Computed values

Compound, Symmetry, System, Functional, Remark, Result, experimental value
IrCo4, C2/m, -, PBE, -, shortest distance between two atoms 2.469 Å, -
tetragonal SrHfO3, -, "La atom occupying a Sr lattice site, substituted fraction x = 1/6", PBEsol, -, calculated widest gap near the Fermi level 4.141 eV; calculated gap between filled and empty levels 0.000 eV, "undoped SrHfO3 (cubic perovskite, Pm-3m): band gap 6.1 eV"
Sn3CuO4, P4mm, "neutral O-site vacancy (next to 2 Cu), supercell of 32 atoms", PBE+D3(BJ)+U, -, density of states within about 0.4 eV of the Fermi level 0.171 states/eV per atom, -
ordered Sn0.25Ge0.125Si0.625, Cm, "neutral Sn-site vacancy (site 3 of 4), supercell of 48 atoms", AM05, doubtful, net spin moment of the cell 0.253 μB; largest spin moment on one atom 0.050 μB, -